Q: What does HSE06 give for tetragonal MgLa2Y (I-4m2) (remark: doubtful: it includes the strain energy of another functional's geometry)?
A: The enthalpy of formation is 0.02 eV atom⁻¹.

Q: What does r2SCAN+D3(BJ) give for a two-dimensional structure of rhombohedral BSe (R-3m) (2-layer slab)?
A: The average nearest-neighbour interatomic distance is 1.886 Å, the z_max − z_min of the atomic positions is 10.62 Å and the mean interlayer spacing ⟨d⟩ is 7.102 Å.